Simulation summary

ZnIrMg (No. 74), Au(Ir), 25% Au by r²SCAN+D3(BJ) → density of states within about 0.4 eV of the Fermi level 0.401 states/eV per atom
(100)-oriented RaPo₃ surface (No. 127), 16.5 Å film by r²SCAN → electron affinity 4.0 eV